First-principles data

1. NaCl-type barium monoxide, Ba-site Cs (Cs$_{\mathrm{Ba}}$): the study of a defect in DD-RSH-CAM (with r2SCAN's lattice and size correction) E$_C$ − E$_D$ (DD-RSH-CAM) 3.61 eV, defect acceptor level above the VBM (DD-RSH-CAM) 1.45 eV, DD-RSH-CAM energy separation between the deepest defect level and the nearer of the VBM and CBM 1.45 eV
2. ZnGa$_2$SiN$_4$ (#31), N-site C (C$_{\mathrm{N}}$): the study of a defect in DD-RSH-CAM (with r2SCAN's lattice and size correction) E$_C$ − E$_D$ (DD-RSH-CAM) 3.61 eV, defect acceptor level above the VBM (DD-RSH-CAM) 2.09 eV, DD-RSH-CAM energy separation between the deepest defect level and the nearer of the VBM and CBM 2.09 eV